Calculated properties

r2SCAN meta-GGA predicts that triclinic K3H3Br2ClI3 (space group P1, No. 1) has a mean atomic volume of 38.2 Å^3/atom. GGA-PBEsol predicts that orthorhombic ordered In0.8Al0.2Sb0.8As0.2 (space group Imm2, No. 44) (remark: without LO-TO splitting) has a highest-frequency Γ mode without LO–TO splitting of 302 cm^-1. r2SCAN meta-GGA gives rhombohedral NaSnAs (space group R3m, No. 160) a directional harmonic mean hole mass ⟨1/mh*⟩⁻¹ of 0.393 m0. r²SCAN+SOC gives Na2ThP2 (space group P-3m1) (+4.5% uniaxial strain along [0001]) a computed E_gap of 1.63 eV. GFN1-xTB (tight binding) predicts that orthorhombic ordered Sn0.25Si0.75 (space group Cmcm, No. 63) ((001) biaxial strain, ε = -3%) has an E_strain of 19.25 meV atom⁻¹ and a ⟨σ∥⟩ (tension positive) of -4.264 GPa. GGA-PBEsol gives orthorhombic CsLi2Sb (space group Pmmn, No. 59) (remark: doubtful) a directional harmonic mean hole mass ⟨1/mh*⟩⁻¹ of 0.355 m0. GGA-PBEsol gives trigonal Hg2PbSSe2 (space group P3m1, No. 156) a formation energy per atom of -0.21 eV/atom. MACE-MPA-0 (machine-learned potential) gives MoAl (space group Pmma) a formation energy per atom of -0.11 eV/atom.